DFT (PBEsol) gives TiCoGe (P-62m) (+3.6% (0001) biaxial strain) (remark: doubtful: the average over energy may be far from the value at the Fermi level itself, and can even change the other way) an electronic DOS in a window of about ±0.2 eV centered on the Fermi energy of 0.879 states/eV per atom.
r²SCAN+D3(BJ) gives SrCaCd (P4/nmm) an electronic DOS in a window of about ±0.2 eV centered on the Fermi energy of 0.980 states/eV per atom.
DFT (r2SCAN) predicts that HfZr2VN4 (Pmmm) has an electronic DOS in a window of about ±0.2 eV centered on the Fermi energy of 0.269 states/eV per atom, a spin polarization near E_F of -1.53 % and a highest spin magnetic moment among all atomic sites of 2.052 μB.
DFT-LDA gives Y2PtP (Amm2) (in the Ca2PtP lattice) an electronic DOS in a window of about ±0.2 eV centered on the Fermi energy of 0.543 states/eV per atom and an average Fermi velocity of 3.447 10⁵ m/s.
AM05 predicts that TiTa4Mo (C2/m) has an electronic DOS in a window of about ±0.2 eV centered on the Fermi energy of 1.330 states/eV per atom.
PBEsol+SOC gives CoPdAg2In (P3m1) (+2.4% (0001) biaxial strain) an electronic DOS in a window of about ±0.2 eV centered on the Fermi energy of 1.040 states/eV per atom, a highest spin magnetic moment among all atomic sites of 1.898 μB and a largest orbital moment magnitude on any atom of 0.186 μB.
TPSS predicts that CaScZn4 (F-43m) has an electronic DOS in a window of about ±0.2 eV centered on the Fermi energy of 0.501 states/eV per atom.
SCAN+rVV10 predicts that MoPt2-type WPt2 (-0.75% [100] uniaxial strain) has an electronic DOS in a window of about ±0.2 eV centered on the Fermi energy of 0.485 states/eV per atom, an average Fermi velocity of 6.453 10⁵ m/s, an E(ε) − E(0) of 1.255 meV per atom and an applied uniaxial stress (σ > 0 for tension) of -3.605 GPa.